DFT results

Within r²SCAN, Cs2SrSe2O8 [R-3m] is found to have an energy of formation of -1.71 eV/atom.
Within PBEsol, the Sc₂Ni₆Si (0001) surface [P-3m1] (15.9 Å slab) is found to have a surface energy of 1.82 J/m2.